orthorhombic Mg₂PN₃ (Cmc2₁), substitutional Sb impurity at the Mg site (Sb(Mg)), 25% Sb-doped / hybrid DFT (HSE06) (remark: doubtful) / largest spin moment on one atom: 0.180 μB